Computed values

| compound | symmetry | theory | remark | magnetic moment per atom [μB per atom] |
|---|---|---|---|---|
| KGeON | Pca21, No. 29 | DFT-r2SCAN | - | 0.0 |
| Rb3Ag3F13 (rubidium silver fluoride) | C2/m, No. 12 | DFT-r2SCAN | - | 0.0 |
| Lu2AlO4Br | Cmcm, No. 63 | DFT-PBE | - | 0.0 |
| MnInO3 | P63cm | r2SCAN+U | the magnetic order is undecided | 0.3 |
| LiPN2 | Pna21, No. 33 | DFT-r2SCAN | - | 0.0 |
| Mg-Ru-Sn compound MgRuSn4 | I4/mcm, No. 140 | r2SCAN+rVV10 | - | 0.0 |
| Y-Mn-Ru compound Y2Mn3Ru | R-3m, No. 166 | DFT-r2SCAN | the magnetic order is undecided | 0.0 |
| Eu2HClF2 | Pmn21, No. 31 | DFT-r2SCAN | - | 2.3 |